Q: What does DFT-PBEsol give for HgSeTeZn (space group #160)?
A: The G_H is 18.79 GPa, the Hill Young's modulus E_H is 50.19 GPa, the C11 is 80.16 GPa, the C12 is 37.49 GPa, the C13 is 33.59 GPa and the C33 is 88.81 GPa.

Task: estimate the MACE-MPA-0 (machine-learned potential) result for As₃B₂Ga₃N₃Sb (space group #157).
Answer: G_H 30.62 GPa, Hill Young's modulus E_H 80.37 GPa, C11 125.7 GPa, C12 54.77 GPa, C13 42.23 GPa and C33 115.3 GPa

Q: What does MACE-MPA-0+D3(BJ) (machine-learned potential) give for AuBiO₂ (space group #11)?
A: The G_H is 18.18 GPa, the Hill Young's modulus E_H is 49.70 GPa and the Poisson's ratio (Voigt–Reuss–Hill average) is 0.367.

Task: estimate the MACE-MPA-0 (machine-learned potential) result for Al₂CCr₅N₂ (space group #166) (remark: not the ground state).
Answer: G_H 100.6 GPa, Hill Young's modulus E_H 250.8 GPa, C11 291.9 GPa, C12 89.63 GPa, C13 107.1 GPa and C33 292.9 GPa

Task: estimate the SevenNet-l3i5 (machine-learned potential) result for CoSi₂TiZr (space group #119).
Answer: G_H 50.18 GPa, Hill Young's modulus E_H 135.1 GPa, C11 184.3 GPa, C12 144.4 GPa, C13 106.1 GPa and C33 240.8 GPa

Q: What does DFT-PBEsol give for MgO₆Sc₂Si (space group #148)?
A: The G_H is 93.00 GPa, the Hill Young's modulus E_H is 231.9 GPa, the C11 is 337.0 GPa, the C12 is 131.4 GPa and the C13 is 54.47 GPa.

Q: What does PET-OMat-S (machine-learned potential) give for CoRuSi₂Zr₂ (space group #12)?
A: The G_H is 94.56 GPa, the Hill Young's modulus E_H is 239.0 GPa, the Poisson's ratio (Voigt–Reuss–Hill average) is 0.264, the longitudinal sound velocity v_l (polycrystalline) is 6.453 km/s, the transverse elastic wave velocity in the polycrystal is 3.655 km/s and the θ_D from the mean sound velocity is 484.4 K.

Q: What does EAM (force field) give for Mo2Co2Al (space group Immm) (remark: doubtful: the cell is unstable against strain in DFT)?
A: The G_H is 58.96 GPa, the Hill Young's modulus E_H is 160.4 GPa, the Poisson's ratio (Voigt–Reuss–Hill average) is 0.360, the longitudinal sound velocity v_l (polycrystalline) is 5.899 km/s, the transverse elastic wave velocity in the polycrystal is 2.757 km/s and the θ_D from the mean sound velocity is 379.7 K.

Q: What does PET-OMAD-S (machine-learned potential) give for BaYNaTe3 (space group Cmcm)?
A: The G_H is 17.89 GPa, the Hill Young's modulus E_H is 45.22 GPa, the Poisson's ratio (Voigt–Reuss–Hill average) is 0.264, the longitudinal sound velocity v_l (polycrystalline) is 3.227 km/s, the transverse elastic wave velocity in the polycrystal is 1.829 km/s and the θ_D from the mean sound velocity is 189.3 K.

Task: estimate the PET-OMat-S (machine-learned potential) result for CSbTi₂ (space group #194).
Answer: G_H 70.09 GPa, Hill Young's modulus E_H 177.9 GPa, C11 215.4 GPa, C12 98.91 GPa, C13 79.75 GPa and C33 209.2 GPa

Q: What does PET-OMat-S (machine-learned potential) give for Ag₂Pd₅S (space group #107)?
A: The G_H is 29.98 GPa, the Hill Young's modulus E_H is 82.52 GPa, the C11 is 128.5 GPa, the C12 is 106.5 GPa, the C13 is 83.64 GPa and the C33 is 206.5 GPa.

Task: estimate the MACE-MPA-0 (machine-learned potential) result for MnPd2Pt9 (space group P4/mmm).
Answer: G_H 67.93 GPa, Hill Young's modulus E_H 185.5 GPa, C11 287.4 GPa, C12 203.4 GPa, C13 197.9 GPa and C33 293.1 GPa

Task: estimate the PET-OMAD-S (machine-learned potential) result for ordered Mg₀.₂₅Zn₀.₇₅Se (space group #215).
Answer: G_H 23.50 GPa, Hill Young's modulus E_H 62.00 GPa, C11 76.67 GPa, C12 47.24 GPa, C44 32.17 GPa and Poisson's ratio (Voigt–Reuss–Hill average) 0.319

Q: What does PET-OMat-S (machine-learned potential) give for Cu₂PtTi (space group #123)?
A: The G_H is 33.70 GPa, the Hill Young's modulus E_H is 94.13 GPa, the C11 is 189.7 GPa, the C12 is 163.1 GPa, the C13 is 122.8 GPa and the C33 is 178.0 GPa.

Task: estimate the rev-vdW-DF2 result for CoI3 (space group C2/m).
Answer: G_H 12.58 GPa, Hill Young's modulus E_H 31.41 GPa and Poisson's ratio (Voigt–Reuss–Hill average) 0.248

Task: estimate the rev-vdW-DF2 result for PtSSe (space group #186).
Answer: G_H 27.18 GPa, Hill Young's modulus E_H 68.70 GPa, C11 154.2 GPa, C12 57.86 GPa and C13 24.13 GPa

Q: What does PET-OMat-S+D3(BJ) (machine-learned potential) give for BeMg2Zn2SeTe4 (space group Cm)?
A: The G_H is 18.61 GPa, the Hill Young's modulus E_H is 49.27 GPa, the Poisson's ratio (Voigt–Reuss–Hill average) is 0.324, the longitudinal sound velocity v_l (polycrystalline) is 3.897 km/s, the transverse elastic wave velocity in the polycrystal is 1.989 km/s and the θ_D from the mean sound velocity is 219.9 K.

Q: What does DFT-r2SCAN give for CrSbZr (space group #62)?
A: The G_H is 54.18 GPa, the Hill Young's modulus E_H is 139.1 GPa, the largest atomic spin magnetic moment is 3.441 μ_B, the Poisson's ratio (Voigt–Reuss–Hill average) is 0.284, the longitudinal sound velocity v_l (polycrystalline) is 4.941 km/s and the transverse elastic wave velocity in the polycrystal is 2.715 km/s.

Q: What does BEEF-vdW give for MnPtSe₄ (space group #12) (remark: doubtful: it relaxed to a cell whose proportions differ from the given one's by over 8%)?
A: The G_H is 11.39 GPa, the Hill Young's modulus E_H is 28.22 GPa, the largest atomic spin magnetic moment is 3.152 μ_B and the Poisson's ratio (Voigt–Reuss–Hill average) is 0.239.

Q: What does DFT-PBEsol give for LiPo₂Y (space group #166)?
A: The G_H is 20.02 GPa, the Hill Young's modulus E_H is 50.19 GPa, the C11 is 67.88 GPa, the C12 is 19.98 GPa and the C13 is 20.30 GPa.

Task: estimate the DFT-PBEsol result for CuAu-ordered In₀.₅Ga₀.₅P (space group #115).
Answer: G_H 40.49 GPa, Hill Young's modulus E_H 102.9 GPa, C11 136.0 GPa, C12 30.11 GPa and C13 56.58 GPa

Task: estimate the DFT-PBEsol result for Bi₂O₆Pb (space group #162).
Answer: G_H 35.75 GPa, Hill Young's modulus E_H 93.92 GPa, C11 176.3 GPa, C12 97.04 GPa and C13 55.27 GPa

Q: What does MACE-MPA-0 (machine-learned potential) give for GeNi₅Pb (space group #123)?
A: The G_H is 42.34 GPa, the Hill Young's modulus E_H is 115.5 GPa, the C11 is 185.1 GPa, the C12 is 106.1 GPa, the C13 is 125.2 GPa and the C33 is 187.9 GPa.

Q: What does PET-OMat-S (machine-learned potential) give for Al₂B₂Nb₃W (space group #156)?
A: The G_H is 96.00 GPa, the Hill Young's modulus E_H is 239.5 GPa, the C11 is 262.0 GPa, the C12 is 98.80 GPa, the C13 is 107.8 GPa and the C33 is 270.9 GPa.

Task: estimate the DFT-PBEsol result for LiVPtCd (space group F-43m).
Answer: G_H 49.27 GPa, Hill Young's modulus E_H 132.6 GPa, C11 178.0 GPa, C12 125.5 GPa and C44 75.04 GPa

Q: What does DFT-PBEsol give for KO2Cl (space group Cmcm)?
A: The G_H is 8.37 GPa, the Hill Young's modulus E_H is 22.22 GPa, the Poisson's ratio (Voigt–Reuss–Hill average) is 0.327, the longitudinal sound velocity v_l (polycrystalline) is 3.615 km/s and the transverse elastic wave velocity in the polycrystal is 1.833 km/s.

Task: estimate the N12 result for O₆Sb₂Zn (space group #162).
Answer: G_H 55.93 GPa, Hill Young's modulus E_H 147.6 GPa, C11 299.5 GPa, C12 144.7 GPa and C13 69.95 GPa

Q: What does PET-MAD-S 1.6 (machine-learned potential) give for SnGeSc4Te8 (space group R3m)?
A: The G_H is 9.94 GPa, the Hill Young's modulus E_H is 27.57 GPa, the C11 is 60.31 GPa, the C12 is 31.70 GPa, the C13 is 32.03 GPa and the C33 is 54.29 GPa.

Q: What does WC give for BaPt (space group P63/mmc)?
A: The G_H is 22.36 GPa, the Hill Young's modulus E_H is 60.37 GPa, the C11 is 91.33 GPa, the C12 is 49.19 GPa, the C13 is 48.47 GPa and the C33 is 138.2 GPa.

Q: What does PET-OMAD-S (machine-learned potential) give for Au₄Ge (space group #87)?
A: The G_H is 13.24 GPa, the Hill Young's modulus E_H is 38.46 GPa, the C11 is 148.7 GPa, the C12 is 132.2 GPa, the C13 is 127.4 GPa and the C33 is 145.3 GPa.

Q: What does PET-OMAD-S (machine-learned potential) give for RhTa (space group #51)?
A: The G_H is 76.56 GPa, the Hill Young's modulus E_H is 207.5 GPa, the highest phonon frequency at q = 0 for the cell used in the calculation is 212.1 cm⁻¹, the Poisson's ratio (Voigt–Reuss–Hill average) is 0.355, the longitudinal sound velocity v_l (polycrystalline) is 4.714 km/s and the transverse elastic wave velocity in the polycrystal is 2.235 km/s.

Task: estimate the EAM (force field) result for CoFe₃Ni₄ (space group #12).
Answer: G_H 58.90 GPa, Hill Young's modulus E_H 156.2 GPa, Poisson's ratio (Voigt–Reuss–Hill average) 0.327, longitudinal sound velocity v_l (polycrystalline) 5.176 km/s, transverse elastic wave velocity in the polycrystal 2.627 km/s and θ_D from the mean sound velocity 391.6 K